Calculated properties

orthorhombic Zr₄PtGa₃ (space group Pmm2, orthorhombic); r2SCAN; optical absorption per unit volume of a small spherical particle in water between 400 and 700 nm: 17 μm²/μm³; optical absorption per unit volume of a small spherical particle in water between 700 and 1350 nm: 5.9 μm²/μm³